DFT results

Ge5Si2C [Cmm2] by r²SCAN -> longest C–neighbour distance in the first coordination sphere 2.131 angstrom
V3C2N [Immm], +0.5% biaxial strain in the (001) plane by r²SCAN -> longest C–neighbour distance in the first coordination sphere 2.071 angstrom, strain along the (001) plane normal -0.305 %
AgC2N3 [Pnma], -3% uniaxial strain along [001] by r²SCAN -> longest C–neighbour distance in the first coordination sphere 1.288 angstrom, average lateral strain 1.087 %
α-Mg₂C₃ by r²SCAN -> longest C–neighbour distance in the first coordination sphere 1.323 angstrom
SiC [I212121], at 10 GPa by r²SCAN -> longest C–neighbour distance in the first coordination sphere 1.600 angstrom, change in cell volume -4.728 %
monoclinic AgCNS, 16 GPa by GGA-PBEsol -> longest C–neighbour distance in the first coordination sphere 1.168 angstrom, change in cell volume -26.12 %
Ge₅C [P2₁], +3% [010] uniaxial strain by r²SCAN -> longest C–neighbour distance in the first coordination sphere 2.149 angstrom, average lateral strain -1.710 %